Task: estimate the DD-RSH-CAM result for Si on Pb's site in rock-salt PbSe (space group Fm-3m) (remark: this method missed its lab check).
Answer: highest stable charge state 2 e and minimum stable charge q_min 0.00 e

Q: What does HISS + one-dimensional multiphonon theory with HSE06 coupling give for the boron–vacancy complex (B_Al–V_N) in 2H-aluminum nitride (spin state with total moment 1 μB for defect charge +2 and 0 μB for defect charge +1) (remark: depends on where the coupling is taken; such values missed their lab check badly, and real capture can be far faster)?
A: The hole-capture cross section of the +1 charge state at 300 K, direct multiphonon process is 5.4e-20 cm².

Q: What does rev-vdW-DF2//r2SCAN+rVV10 give for the reaction Br(g) → Br(surface) on initially bare Mo(100), after adsorbing 15.2 Br per nm² (0.79 nm² cell) (remark: r2SCAN+rVV10 missed its lab check; a rebuilt layer, which a real surface needn't reach; r2SCAN+rVV10's magnetism here may be an artefact)?
A: The mean energy of reaction for building up this coverage from zero is -3.01 eV.

Task: estimate the HSE06 on r2SCAN geometries result for an O atom (bonded to 2 Ga and 2 Zn; 2.85 Å from the defect) at interstitial H (charge -1; as a hydroxyl; nearest metals Zn at 2.3 Å, Zn at 2.5 Å, Zn at 2.6 Å, Zn at 2.6 Å and Ga at 2.8 Å) in amorphous oxide of Ga and Zn in the atomic ratio 1:1 (remark: such values missed their lab check; a learned potential made the glass; metals trap two of the electrons).
Answer: C_Q(¹⁷O) 3.35 MHz

Q: What does r2SCAN with a full core hole give for an O atom (of a hydroxyl; neighbours Zn at 2.08 Å (which has 4 O), Zn at 2.08 Å (5 O), In at 2.18 Å (5 O); H at 0.988 Å; 0.99 Å from the defect) at interstitial H (charge +1; as a hydroxyl; nearest metals Zn at 2.5 Å, Zn at 2.6 Å, Ga at 2.7 Å, In at 2.7 Å and In at 2.9 Å) in amorphous InGaZnO_x (In/Ga/Zn molar ratio 2/2/1) (broadening width 1 eV, energies corrected to reproduce the experimental peak in ZnO) (remark: not checked against measurements; a learned potential made the glass)?
A: The X-ray absorption cross-section σ at O K-edge peak 1 of 3 is 1.27 Mb, the absolute height of the 2nd of 3 peaks in the oxygen K-edge absorption spectrum is 1.27 Mb and the O K-edge absorption cross section at the 3rd of 3 peaks is 0.80 Mb.

Q: What does r2SCAN give for Ca on Hf's site next to Ta on Hf's site in monoclinic HfO2 (space group P21/c) (in its lowest form at each charge) (remark: not checked against measurements)?
A: The charge-state -2 relaxation volume, Fermi level pinned to the valence band edge is 7.8 Å3 and the relaxation volume of the defect with charge -2, electron chemical potential at the CBM is 6.0 Å3.

Task: estimate the RPBE//rev-vdW-DF2 result for atomic I adsorbed on Ru(0001) precovered with 1.3 cod per nm² (1.59 nm² cell, cod: 1,5-cyclooctadiene) (remark: the same calculation in rev-vdW-DF2 missed its lab check on clean surfaces).
Answer: energy of adsorption (negative = exothermic) -2.85 eV

Task: estimate the PBEsol on HSE06 geometries result for the aluminum–molybdenum complex (Al_In–Mo_In) in bixbyite indium oxide (space group Ia-3, no. 206) (charge +1, spin 1, on the In site with 6 O at a mean 2.18 Å and the In site with 6 O at a mean 2.19 Å, about C1 symmetry, nucleus: In with 6 O at 2.11 to 2.28 Å, 3.37 Å from the atom with the most spin) (remark: not a gapped ground state in this method).
Answer: ¹¹⁵In nuclear quadrupole coupling constant -91.0 MHz and integrated spin magnetization in the atom's Voronoi volume 0.006 electrons

Q: What does RPBE//rev-vdW-DF2 give for the reaction Al(C2H5)Cl* → AlCl* + C2H5* on Al-terminated D023-ZrAl3(110) (remark: this method puts whole depositions too far uphill)?
A: The reaction energy for separately adsorbed reactants and products is 0.31 eV.

Q: What does r2SCAN give for Hf at the coincidence interface of Ru(0001) with β-Si3N4(0001) (substituting on the most compressed Ru site, one solute atom per 1.58 nm², matched at 25:3 surface cells, rotated by 30°, Si3N4 strained by 2.6% and 2.6%) (remark: not checked against measurements; an idealized interface, with no sites tried inside the Si3N4)?
A: The E_seg relative to a substitutional site in bulk Ru (negative if bound) is -0.88 eV.

Task: estimate the r2SCAN result for P on Si's site next to interstitial H in α-quartz SiO2 (space group P3221) (net spin 1 μB at charge +1 and 0 μB at charge 0, in a metastable form at charge +1) (remark: one charge is never the lowest (negative U); one vibration describes it poorly; such values missed their lab check).
Answer: effective vibrational quantum ħΩ at charge +1 along the generalized coordinate Q between charge states +1 and 0 37 meV, Huang-Rhys parameter for charge state 0, from the relaxed geometry of charge state +1 43, effective vibrational quantum ħΩ at charge 0 along the generalized coordinate Q between charge states +1 and 0 87 meV and 0 K emission peak width (FWHM) for capture of a CBM electron by the +1 charge state 0.55 eV

Task: estimate the ωB97M-V/SMD//B3LYP-D4 result for the aqueous cleavage of the As-O bond of As(OH)2-OAs(OH)2 (a cluster model of the native oxide of a III-V compound of As) by OH⁻ (3 further explicit waters, etchant at 1 mol/L, associative path) (remark: this method missed its lab check; no saddle was found, so a constrained structure stands in for it; in ωB97M-V/SMD it lies below a neighboring minimum, so is no barrier from that side).
Answer: Gibbs free energy change ΔG on going from the separated reactants to the second TS (As–O scission) at 25 °C 32.9 kJ/mol

Task: estimate the r2SCAN+rVV10 result for an individual sodium atom adsorbed on TiN(111) with a full oxygen adlayer continuing the nitrogen sublattice (remark: an idealized termination).
Answer: adatom–O bond length (shortest) at the most stable site 2.32 angstrom, adatom height at the lowest-energy site, relative to the outermost atom of the clean surface 1.65 angstrom, QTAIM (Bader) charge at the minimum-energy site 0.92 e and abs(μ_spin) on the adatom (Hirshfeld, lowest site) 0.00 μ_B

Q: What does LDA give for wurtzite GaN with Sr on 8.33% of the cation sites and Zr on 8.33% of the cation sites (stress-free, one quasi-random Ga40Sr4Zr4N48 cell) (remark: not checked against measurements)?
A: The piezoelectrically stiffened longitudinal sound velocity along the c axis is 7.09 km/s.

Task: estimate the LDA on r2SCAN+rVV10 geometries result for an unsupported (100) nanosheet comprising 6 cationic layers of antipolar Pbca-Hf0.5Zr0.5O2 (indices in the a, b, c = 10.0, 5.2, 5.1 Å setting, Hf/Zr alternating plane by plane, after adsorption of 1 HF per side per 27 Å² cell) (remark: not checked against measurements; the bare film is only metastable).
Answer: ΔE_ads per HF vs. the bare slab (exothermic if negative) -2.551 eV

Task: estimate the r2SCAN+rVV10 result for the ligand transfer F* + AlCl(CH3)2 → Cl* + AlF(CH3)2, which hands Cl to a top Al atom (originally bonded to 5 F; already with 2 Cl in place of as many F) on 5-fold site of α-AlF3(01-12) (A = 1.92 nm² per surface cell) (remark: other bonds change too; the ligand ends on another atom).
Answer: difference in zero-point vibrational energy between the separated products and the separated reactants -0.03 eV

Q: What does DD-r2SCAN give for the zinc–vacancy complex (Zn_Ga–V_Ga) in monoclinic IGZO (space group P2/m, no. 10) (cation-ordered cell, M = 0 μB at charge -2, M = 1 μB at charge -3, metastable structure in charge state -2) (remark: one charge is never the lowest (negative U); may be a broken-symmetry spin state; the pair isn't bound at some charges; the carrier's state changes on the way, so the curve is extrapolated; the carrier changes its orbital on the way; such barriers missed their lab check, and real ones can be far lower)?
A: The non-radiative electron-capture barrier by Marcus theory, starting from charge state -2 is 0.10 eV.

Q: What does harmonic transition-state theory on optB88-vdW//rev-vdW-DF2 give for the reaction AlCpI2* → AlI2* + (Cp)* on Al/Cu-terminated θ-CuAl2(101) (remark: the same calculation in rev-vdW-DF2 missed its lab check on barriers)?
A: The log10 kf(200 °C) in s⁻¹ is 6.4, the log10 kf(300 °C) in s⁻¹ is 7.5, the log10 kf(400 °C) in s⁻¹ is 8.2, the log10 of the reverse rate coefficient in s⁻¹ per surface site at 300 °C, for unit coverages of the reacting species is 9.8 and the reactive sticking coefficient at 300 °C (log10) is 0.0.

Task: estimate the HISS result for an O vacancy with 2 N in place of 2 O beside it near the interface of HfO2 on Si(001) (depth 0.3 Å into a-HfO2 above interface 1, the upper Si(001) face) (remark: one site in one model; one charge is only metastable; the defect moves or rebonds away from this site; includes a wider rearrangement of the stack; its rebonding leaves an atom further out short of a bond; the same calculation in HSE06 missed its lab check).
Answer: 0/-1 CTL with respect to the VBM of Si 3.53 eV and 0/-2 CTL with respect to the VBM of Si 2.37 eV

Task: estimate the r2SCAN result for ZnO (space group P63mc) (wurtzite structure, in hydrostatic tension).
Answer: E_strain at 10.2% mean linear strain 378.8 meV atom⁻¹

Task: estimate the LAK with a full core hole on r2SCAN geometries result for an O atom (neighbours Zn at 1.92 Å (which has 4 O), In at 2.05 Å (5 O), In at 2.12 Å (5 O); 2.47 Å from the defect) at an O vacancy (charge +2; the missing O was bonded to 3 In; nearest metals In at 2.2 Å, In at 2.4 Å, In at 2.7 Å, Zn at 2.9 Å and In at 3.4 Å) in amorphous oxide of In and Zn in the atomic ratio 5:1 (remark: such values missed their lab check; a learned potential made the glass).
Answer: ΔE_onset (O K-edge XAS, relative to the same atom without the defect) -0.65 eV and O K-edge XAS spectral centroid relative to that of the same atom in the absence of the defect -0.14 eV

Q: What does transition-state theory on HSE06//r2SCAN+rVV10 with r2SCAN+rVV10's prefactor give for a Fe monomer on bare GaN(10-10) (remark: the same calculation in r2SCAN+rVV10 missed its lab check on barriers; the adatom is metastable, as it's lower once it enters or rearranges the surface)?
A: The Γ_hop per path in the second easiest direction at 25 °C is 1.3e-15 s⁻¹, the Γ_hop per path in the second easiest direction at 100 °C is 4.7e-10 s⁻¹, the Γ_hop per path in the second easiest direction at 250 °C is 0.0010 s⁻¹ and the Γ_hop per path in the second easiest direction at 400 °C is 3.4 s⁻¹.

Task: estimate the ωB97M-V//r2SCAN+rVV10 result for the reaction H2Se(g) → SeH* + H* (dissociative adsorption; SeH goes to the Ga atom and H to the As atom) at two bonded surface atoms (bare Ga and bare As) on clean GaAs(110) (1.35 nm² cell) (remark: not checked against measurements).
Answer: adsorption energy before reaction (negative if bound) -0.73 eV and reaction energy with the separated reactants as the zero of energy, to the product -1.11 eV

Task: estimate the optB88-vdW//rev-vdW-DF2 result for TaCl5* → TaCl4* + Cl* on I-precovered, Al-terminated Al3Ta(110) (4.3 I/nm²) (lateral cell area: 1.4 nm²) (remark: the same calculation in rev-vdW-DF2 missed its lab check on clean surfaces' barriers; any barrier to entering the layer is left out).
Answer: TS energy vs. gas-phase reactant -0.36 eV

Q: What does HSE06 give for Ca on Al's site next to Cl on O's site in α-Al2O3 (space group R-3c) (charge +1, spin 1/2, about C1 symmetry, nucleus: O with 4 Al at 1.87 to 2.22 Å and 1 O at 2.09 Å, with the most spin)?
A: The smallest-magnitude principal value of the ¹⁷O hyperfine tensor is 21.5 MHz, the ¹⁷O principal hyperfine coupling constant (middle by magnitude) is 21.7 MHz, the largest-magnitude principal value of the ¹⁷O hyperfine tensor is -237 MHz and the core spin-polarisation contribution to A_iso(¹⁷O) is 72.4 MHz.

Q: What does PBEsol give for zinc blende ZnO with Na on 4.17% of the cation sites and Ga on 4.17% of the cation sites (stress-free, one quasi-random Zn44Na2Ga2O48 cell) (remark: not checked against measurements)?
A: The unit-cell parameter a is 4.563 angstrom.

Q: What does r2SCAN give for P-for-Al substitution at the Al3Sc(111)‖3C-SiC(111) (Si-terminated) coincidence interface (solute replacing Al, d = 1.3 Å from the interface plane, solute density 1/1.16 nm⁻², coincidence cell 4:13, twist 13.9°, ε(SiC) = 4.1%, 4.1%) (remark: not checked against measurements; an idealized interface, with no sites tried inside the SiC)?
A: The ΔE_seg from a substitutional site in bulk Al3Sc (negative = attractive) is -1.11 eV.

Q: What does r2SCAN+rVV10 give for the reaction Mg-O + HCl → Mg-Cl + H-O of one molecule with one Mg-O bond in non-crystalline MgSiO3 (typical Mg–O bond of 2.35 Å, with 6 O around the attacked Mg and 1 Si plus 3 Mg on the leaving O, at angles of 79°, 113° and 126° to the bond, bare site) (remark: a learned potential made the glass)?
A: The QTAIM charge of the attacked Mg center is 1.70 e and the Bader charge on the leaving O atom is -1.65 e.

Task: estimate the r2SCAN result for interstitial oxygen near the interfaces of a ZrO2/SiO2 bilayer dielectric on Si(001) (0.2 Å into the amorphous SiO2 from interface 3, the second interface of SiO2 with ZrO2, bonded to 1 O + 2 Zr at charge 0, bonded to 2 Zr at charge -2) (remark: one site in one model; shallow levels aren't counted; the defect moves or rebonds away from this site; its depth differs with its charge).
Answer: stable defect charge state q from VBM to CBM of Si -2 e

Task: estimate the r2SCAN result for V at the Cu/TiN coincidence phase boundary with (111) planes facing each other and N-terminated TiN (one solute atom per 0.66 nm², with TiN strained -2.4% and -2.4% to fit a 4:3 surface-cell match at 30° rotation) (remark: this method missed its lab check; an idealized interface, with no sites tried inside the TiN; the two sides sheared, so it depends on the coverage).
Answer: solute-induced change in the work of separation per solute atom in the Rice-Wang model, solute on the TiN side after fracture (negative = embrittling) -1.44 eV and W_sep(segregated) − W_sep(clean) per unit area, solute on the TiN fracture surface -0.35 J/m^2

Q: What does HSE06 on r2SCAN geometries give for a recoiling N atom in BN (hexagonal BN structure, bonded to 3 B, 192-atom cell at 0 K, at r2SCAN+rVV10's lattice, kicked about 3° off [10-10], 57° from pointing at a bonded neighbour, on a line that passes 0.1 Å from the B atom 2.9 Å ahead, one trajectory after a recoil of 32.6 eV) (remark: not checked against measurements)?
A: The highest potential energy of any trajectory frame, referenced to the ideal crystal is 24.91 eV.

Task: estimate the r2SCAN+rVV10 result for layered hexagonal (held flat) AlN with Mg on 12.5% of the cation sites and Hf on 12.5% of the cation sites, with the dopants filling whole columns along c (stress-free, Al36Mg6Hf6N48 cell).
Answer: unit-cell volume per cation site 21.05 Å3 and c/a ratio 1.276